4H-SiC in P63mc, Cr on C's site, 4H polytype, quasi-cubic (k) C site, charge +1, 3 unpaired electrons, Cr relaxed off the site, like an interstitial beside a vacancy, no free-carrier scattering, averaged over directions by HSE06 (partly with r2SCAN force constants) + T-matrix and Boltzmann transport (remark: the same calculation in r2SCAN missed its lab check on dopants that give free carriers; the defect's scattering is probably a little low; leaves out scattering by the defect's spin or reorientation; rough, as it's largely extrapolated to long waves; from a small supercell, whose images affect the defect strongly) => lattice thermal conductivity at 300 K (1e21 defects/cm³) 62.7 W/(m K)
GaInZnO$_{4}$ in R3m, B-on-Ga substitution (B$_\text{Ga}$), ordered approximant, charge state q = +2, with B off-centering, 1 x 10^20 defects per cm³, electron–phonon scattering not included, orientational average by HSE06 (partly with r2SCAN force constants) + T-matrix and Boltzmann transport (remark: the same calculation in r2SCAN missed its lab check on dopants that give free carriers; the real, disordered material conducts heat much less well) => lattice thermal conductivity at 300 K (with only the defect's mass change) 24.6 W/(m K)
cubic diamond (C), W interstitial (W$_\text{i}$), charge state q = 0 by PBEsol (partly with r2SCAN force constants) + T-matrix and Boltzmann transport (remark: the same calculation in r2SCAN missed its lab check; rough, as it's largely extrapolated to long waves; from a small supercell, whose images affect the defect strongly) => lattice thermal conductivity at 300 K (1e21 defects/cm³) 71.7 W/(m K)
wurtzite AlN, Mn-on-Al substitution (Mn$_\text{Al}$), neutral defect with 4 unpaired electrons, directionally averaged by HSE06 (partly with r2SCAN force constants) + T-matrix and Boltzmann transport (remark: the same calculation in r2SCAN missed its lab check; leaves out scattering by the defect's spin or reorientation) => lattice thermal conductivity at 300 K (1e17 defects/cm³) 339 W/(m K), lattice thermal conductivity at 300 K (1e18 defects/cm³) 330 W/(m K), lattice thermal conductivity at 300 K (1e19 defects/cm³) 275 W/(m K), lattice thermal conductivity at 300 K (1e20 defects/cm³) 149 W/(m K), lattice thermal conductivity at 300 K (1e21 defects/cm³) 50.6 W/(m K)
monoclinic HfO$_{2}$ in P2$_{1}$/c, F-on-O substitution (F$_\text{O}$), threefold-coordinated O site, -1 charge state, free-carrier scattering neglected, defect concentration 1×10²⁰ cm⁻³, directionally averaged by PBEsol (partly with r2SCAN force constants) + T-matrix and Boltzmann transport (remark: the same calculation in r2SCAN missed its lab check on dopants that give free carriers; the change in the bonds probably reaches beyond the atoms calculated; the host's anharmonic force constants fit less well than usual; sensitive to a small gap between the defect's levels) => lattice thermal conductivity at 300 K (with only the defect's mass change) 13.1 W/(m K)
wurtzite GaN, Ca-on-Ga substitution (Ca$_\text{Ga}$), [defect] = 1×10²⁰ cm⁻³, q = -1, ignoring scattering from mobile carriers by PBEsol (partly with r2SCAN force constants) + T-matrix and Boltzmann transport (remark: the same calculation in r2SCAN missed its lab check on dopants that give free carriers; the defect's scattering is probably a little low) => lattice thermal conductivity at 300 K (perpendicular to c) 131 W/(m K), lattice thermal conductivity at 300 K (along c) 123 W/(m K)
diamond cubic Si, Pt interstitial (Pt$_\text{i}$), 1 × 10²⁰ neutral defects per cubic centimeter by r2SCAN + T-matrix and Boltzmann transport (remark: this method missed its lab check; rough, as an atom is too loosely held to be harmonic) => lattice thermal conductivity at 300 K (free paths limited by boundaries to 20 nm) 12.5 W/(m K), lattice thermal conductivity at 300 K (free paths limited by boundaries to 100 nm) 22.6 W/(m K), lattice thermal conductivity at 300 K (free paths limited by boundaries to 1000 nm) 31.7 W/(m K)
wurtzite InN in P63mc, Sn on In's site, charge +1, no free-carrier scattering, averaged over directions by PBEsol (partly with r2SCAN force constants) + T-matrix and Boltzmann transport (remark: the same calculation in r2SCAN missed its lab check on dopants that give free carriers; the defect's scattering is probably a little low; the host's gap nearly or wholly closes in this functional) => lattice thermal conductivity at 300 K (1e17 defects/cm³) 112 W/(m K), lattice thermal conductivity at 300 K (1e18 defects/cm³) 112 W/(m K), lattice thermal conductivity at 300 K (1e19 defects/cm³) 110 W/(m K), lattice thermal conductivity at 300 K (1e20 defects/cm³) 94.0 W/(m K), lattice thermal conductivity at 300 K (1e21 defects/cm³) 53.8 W/(m K)
zinc-blende InP in F-43m, Sb on P's site, neutral, 1e20 defects/cm³ by r2SCAN + T-matrix and Boltzmann transport (remark: this method missed its lab check) => lattice thermal conductivity at 300 K (free paths limited by boundaries to 20 nm) 4.09 W/(m K), lattice thermal conductivity at 300 K (free paths limited by boundaries to 100 nm) 9.20 W/(m K), lattice thermal conductivity at 300 K (free paths limited by boundaries to 1000 nm) 17.7 W/(m K)
α-Al2O3 in R-3c, interstitial P, charge +3, no free-carrier scattering, 1e20 defects/cm³, averaged over directions by HSE06 (partly with r2SCAN force constants) + T-matrix and Boltzmann transport (remark: the same calculation in r2SCAN missed its lab check on dopants that give free carriers; the defect's scattering is probably a little low) => lattice thermal conductivity at 300 K (free paths limited by boundaries to 20 nm) 9.31 W/(m K), lattice thermal conductivity at 300 K (free paths limited by boundaries to 100 nm) 14.3 W/(m K), lattice thermal conductivity at 300 K (free paths limited by boundaries to 1000 nm) 21.3 W/(m K)
ZB GaAs, W-on-Ga substitution (W$_\text{Ga}$), defect density 1e20 cm-3, +1 charge state, 2 unpaired spins, electron-phonon scattering not included by PBEsol (partly with r2SCAN force constants) + T-matrix and Boltzmann transport (remark: the same calculation in r2SCAN missed its lab check on dopants that give free carriers; the defect's scattering is probably a little low; leaves out scattering by the defect's spin or reorientation) => lattice thermal conductivity at 300 K (free paths limited by boundaries to 20 nm) 4.74 W/(m K), lattice thermal conductivity at 300 K (free paths limited by boundaries to 100 nm) 8.82 W/(m K), lattice thermal conductivity at 300 K (free paths limited by boundaries to 1000 nm) 14.7 W/(m K)
BN in F-43m, S on N's site, charge +1, no free-carrier scattering by r2SCAN + T-matrix and Boltzmann transport (remark: this method missed its lab check on dopants that give free carriers; the defect's scattering is probably a little low) => lattice thermal conductivity at 300 K (1e17 defects/cm³) 814 W/(m K), lattice thermal conductivity at 300 K (1e18 defects/cm³) 805 W/(m K), lattice thermal conductivity at 300 K (1e19 defects/cm³) 743 W/(m K), lattice thermal conductivity at 300 K (1e20 defects/cm³) 516 W/(m K), lattice thermal conductivity at 300 K (1e21 defects/cm³) 248 W/(m K)